* α-dicobalt diphosphate (space group P2$_{1}$/c, monoclinic): r2SCAN+U bulk modulus B$_{0}$ 131 GPa
* monoclinic Co$_{5}$Pt$_{7}$ (space group Cm, monoclinic): DFT-r2SCAN volume per atom 13.8 Å³/atom
* monoclinic HfMnN (space group P2$_{1}$/m, monoclinic): DFT-r2SCAN volume per atom 12.6 Å³/atom
* orthorhombic IrZr (space group Pnma, orthorhombic), (001) surface plane: DFT-PBEsol specific surface energy 1.96 J/m2
* monoclinic MgNiO$_{6}$Pr$_{2}$ (space group P2$_{1}$/c, monoclinic): DFT-r2SCAN heat of formation -2.78 eV per atom
* Y7Cr8O24 (space group Cm): DFT-r2SCAN rigidity modulus 100 GPa, Young's modulus of elasticity 257 GPa
* cubic GeTh (space group Fm-3m, cubic): DFT-PBEsol rigidity modulus 45 GPa, Young's modulus of elasticity 116 GPa
* triclinic BaO$_{21}$V$_{8}$ (space group P-1, triclinic): DFT-r2SCAN volume per atom 13.3 Å³/atom
* triclinic Ag$_{3}$O$_{7}$S$_{2}$ (space group P-1, triclinic): DFT-r2SCAN bulk modulus B$_{0}$ 24 GPa
* cubic AsRhSe (space group P2$_{1}$3, cubic): r2SCAN+rVV10 crystal density 8.09 g cm⁻³, decomposition energy ΔE$_{d}$ (compound minus competing phases) 10 meV per atom, cohesive energy per atom 4.53 eV per atom [lab value: AsRhSe (pyrite-type derivative): density = 8.16 g/cm³ (298 K, X-ray density)]
* orthorhombic Fe$_{6}$RhRu (space group Pmma, orthorhombic), (001) surface plane, slab: large: RPBE RPBE-calculated nitrogen adsorption energy ΔE_N* -0.50 eV, RPBE-calculated oxygen adsorption energy ΔE_O* 0.20 eV, RPBE adsorption energy of N relative to that of O -0.70 eV
* triclinic RhS$_{8}$V$_{4}$ (space group P-1, triclinic): DFT-HSE06 calculated direct band gap 1.03 eV
* orthorhombic GeK$_{2}$P$_{2}$ (space group Ibam, orthorhombic): r2SCAN+rVV10 average surface energy of the equilibrium crystal shape 0.39 J/m2, Wulff area ratio A$_{hkl}$/A$_{total}$ for the dominant form 27 %, ECS flatness 1.16, Wulff shape elongation 1.47, ECS sphericity 0.91, formation energy ΔE$_{f}$ for a 5 nm crystallite -0.402 eV per atom
* WB6O12 (space group R-3): DFT-r2SCAN crystal density 3.62 g cm⁻³, decomposition energy ΔE$_{d}$ (compound minus competing phases) 51 meV per atom, cohesive energy per atom 6.61 eV per atom
* hexagonal N$_{3}$Nb$_{2}$Ta (space group P-62m, hexagonal): DFT-r2SCAN volume per atom 10.8 Å³/atom
* tetragonal AlAsO$_{6}$Si (space group P4$_{2}$nm, tetragonal): DFT-r2SCAN optical dielectric constant calculated with r2SCAN 3.59